First-principles data

rhombohedral BeZn4S2Se3 (R3m, #160) / HSE06 / volumetric mass density: 4.582 g/cm3 / avg. NN distance r_NN: 2.344 Å / lattice parameter a: 3.877 Å / c-axis lattice parameter: 47.75 Å / ⟨d_NN⟩ (Be site, 4-fold coordination): 2.287 Å
L12 NbRh3, +1.5% (110) biaxial strain / r2SCAN / volumetric mass density: 11.30 g/cm3 / avg. NN distance r_NN: 2.711 Å / distance from rhodium to the closest atom in its first coordination shell: 2.711 Å / maximum first-shell bond length around rhodium: 2.775 Å / lattice strain Δd/d_0 of the (110) planes: -0.856 %
tetragonal Ti2VNi (P4/mmm, #123) / r2SCAN / volumetric mass density: 6.047 g/cm3 / avg. NN distance r_NN: 2.628 Å / lattice parameter a: 3.022 Å / c-axis lattice parameter: 6.175 Å / ⟨d_NN⟩ (V site, 14-fold coordination): 2.820 Å
trigonal Fe2Co3Sn (P-3m1, #164) / r2SCAN / volumetric mass density: 8.857 g/cm3 / avg. NN distance r_NN: 2.468 Å / lattice parameter a: 4.136 Å / c-axis lattice parameter: 5.153 Å / ⟨d_NN⟩ (Sn site, 8-fold coordination): 2.583 Å
orthorhombic Mg3HgO4 (Imm2, #44) / PBEsol / volumetric mass density: 5.566 g/cm3 / avg. NN distance r_NN: 2.045 Å / lattice parameter a: 3.565 Å / length of lattice vector b: 8.947 Å / c-axis lattice parameter: 6.313 Å / ⟨d_NN⟩ (Hg site, 5-fold coordination): 2.280 Å
tetragonal Y3Ru2Au (P4/mmm, #123) / r2SCAN / volumetric mass density: 8.901 g/cm3 / avg. NN distance r_NN: 2.952 Å / lattice parameter a: 3.429 Å / c-axis lattice parameter: 10.56 Å / ⟨d_NN⟩ (Au site, 14-fold coordination): 3.259 Å
rhombohedral InTe (R-3m, #166) / r2SCAN+D3(BJ) / volumetric mass density: 5.574 g/cm3 / avg. NN distance r_NN: 2.812 Å / lattice parameter a: 4.325 Å / c-axis lattice parameter: 26.75 Å / ⟨d_NN⟩ (In site, 4-fold coordination): 2.830 Å [expt.: InTe (I4/mcm): density = 6.29 g/cm³ (298 K)]
monoclinic Zn2OS (Cm, #8) / r2SCAN / volumetric mass density: 4.879 g/cm3 / avg. NN distance r_NN: 2.063 Å / lattice parameter a: 11.65 Å / length of lattice vector b: 3.541 Å / c-axis lattice parameter: 6.024 Å / conventional unit cell angle β: 101.6 °